Calculated properties

Compound & Space group & Case & Method & Remark & Electron affinity [eV] & expt. \\
\hline
(100)-oriented ordered Cd₀.₆Hg₀.₄Te surface & Imm2 & d_slab = 6.9 Å & r2SCAN+D3(BJ) & - & 3.84 & - \\
Hf₂SnSe₅Te & Cm & two-dimensional crystal, 1 ML & r2SCAN+D3(BJ) & doubtful & 5.45 & - \\
ordered InSiTe₀.₅S₂.₅ & - & two-dimensional crystal & vdW-DF3-opt2 & doubtful & 4.73 & - \\
(100)-oriented In₂GaP₂Sb surface & I4̄m2 & d_slab = 4.2 Å & GGA-PBEsol & - & 4.08 & - \\
(112̄0)-oriented SrCuP surface & P6̄m2 & d_slab = 14.1 Å & HSE & doubtful & 2.73 & - \\
(112̄0)-oriented Cs₄ZnAs₂ surface & R3̄m & d_slab = 9.2 Å & optB88-vdW & - & 1.64 & - \\
(010)-oriented ordered Cd₀.₇₅Hg₀.₂₅S₀.₇₅Se₀.₂₅ surface & Cm & d_slab = 10.4 Å & GGA-PBEsol & - & 4.51 & - \\
(100)-oriented GaAl₂PSb₂ surface & Imm2 & d_slab = 10.5 Å & GGA-PBEsol & - & 4.41 & - \\
(100)-oriented Cd₃Se₂Te surface & Imm2 & d_slab = 13.2 Å & HISS & - & 4.07 & - \\
InGa4PAs4 & R3m & (11-20) surface, 4.0 Å film & r2SCAN+D3(BJ)-ATM & - & 3.60 & - \\
(101̄0)-oriented KRhSe₂ surface & P3̄m1 & d_slab = 13.2 Å & optB88-vdW & - & 3.12 & - \\
NiV2F12 & P-1 & sheet, 1 layer & LDA+U & - & 6.75 & - \\
(100)-oriented BaNiO₂ surface & Cmcm & d_slab = 11.3 Å & GAM & - & 2.77 & - \\
(101̄1)-oriented Li₂CeN₂ surface & P3̄m1 & d_slab = 8.0 Å & r²SCAN & - & 1.84 & - \\
(001)-oriented InP surface & P4₂/mnm & d_slab = 10.4 Å & HSE & - & 4.08 & InP (zincblende, F-43m): electron affinity = 4.35 eV (300 K) \\
CsKPdH2 & I4mm & (110) surface, 9.0 Å film & HSE & - & 1.41 & - \\